{"formula": "Cr2Ti", "sg": "Fd-3m, no. 227", "xc": "AM05", "theoretical band-gap energy [eV]": 0.00}
{"formula": "Sc3AlN4", "sg": "Pm-3m", "case": "+3% biaxial strain in the (001) plane", "xc": "rMS-RPBEl", "atomic volume [Å^3/atom]": 11.5}
{"formula": "Sn3Ag2Ba", "sg": "P6/mmm, no. 191", "xc": "DFT-HSE06", "atomic volume [Å^3/atom]": 27.1}
{"formula": "Cd2Sn2AsP3", "sg": "C2", "xc": "DFT-HSE06", "frequency of the lowest Γ-point optical mode (negative values denote imaginary frequencies) [cm^-1]": 57.59}
{"formula": "PbAg2SeTe2", "sg": "Cmc2_1, no. 36", "xc": "PET-MAD-S 1.6 (machine-learned potential)", "frequency of the lowest Γ-point optical mode (negative values denote imaginary frequencies) [cm^-1]": 21.02}
{"formula": "Al2In2PAsSb2", "sg": "Cm", "xc": "DFT-HSE06", "theoretical band-gap energy [eV]": 0.42}
{"formula": "Mg3CaTe4", "sg": "P-43m, no. 215", "xc": "PET-OMat-S (machine-learned potential)", "formation energy from the elements [eV per atom]": -0.99}
{"formula": "Ag3Zn2Sr", "sg": "P6/mmm, no. 191", "case": "on the lattice of SrMg2Ag3", "xc": "DFT-HSE06", "D(E) averaged from about 0.2 eV below to about 0.2 eV above EF [states/eV per atom]": 0.284}
{"formula": "ZnCd2CaTe4", "sg": "I-4, no. 82", "xc": "DFT (LDA)", "atomic volume [Å^3/atom]": 33.4}
{"formula": "CsRbI2O6", "sg": "Pm, no. 6", "xc": "DD-RSH-CAM", "theoretical band-gap energy [eV]": 5.05}
{"formula": "CuAu2Pd5", "sg": "I4/mmm, no. 139", "xc": "DFT-HSE06", "remark": "doubtful", "D(E) averaged from about 0.2 eV below to about 0.2 eV above EF [states/eV per atom]": 0.532}
{"formula": "AlAuSSe", "sg": "I2_12_12_1, no. 24", "xc": "DFT-PBEsol", "remark": "doubtful", "mean high-frequency relative permittivity": 9.085, "static refractive index n(0) averaged over directions": 3.014}
{"formula": "MoGe", "sg": "P213", "xc": "PBEsol+SOC", "theoretical band-gap energy [eV]": 0.00}
{"formula": "Ca2LiPSe", "sg": "P4/mmm, no. 123", "case": "-3% biaxial strain in the (001) plane", "xc": "LAK", "atomic volume [Å^3/atom]": 25.1}
{"formula": "SnIn2S", "sg": "I-42d, no. 122", "case": "+0.75% uniaxial strain along [110]", "xc": "DFT-HSE06", "strain energy [meV/atom]": 0.349, "uniaxial tensile stress (negative in compression) [GPa]": 0.470}
{"formula": "L12 PtFe3", "case": "+3% biaxial strain in the (111) plane, other dimensions held", "xc": "DFT-HSE06", "remark": "doubtful: the cells may be in different spin or electronic states, so their differences needn't come from the stated change", "frequency of the lowest Γ-point optical mode (negative values denote imaginary frequencies) [cm^-1]": 130.4}